Simulation summary

With HSE06 on r2SCAN geometries, we obtain for an In atom (neighbours O at 2.00, 2.05 and 2.27 Å; H at 1.81 Å; nearest metal Zn at 3.25 Å; 1.81 Å from the defect) at an O vacancy holding two H (charge 0; as two H on metals; the missing O was bonded to 2 In and 1 Zn; nearest metals In at 2.0 Å, In at 2.1 Å, Zn at 2.2 Å, Ga at 2.9 Å and Zn at 3.3 Å) in amorphous InGaZnO4 (cooled at 3 K/ps) (remark: such values missed their lab check, which had only other elements; a learned potential made the glass; the sign means little, as η is near 1) a quadrupole coupling C_Q of ¹¹⁵In of -374 MHz and a field-gradient asymmetry η of 0.91.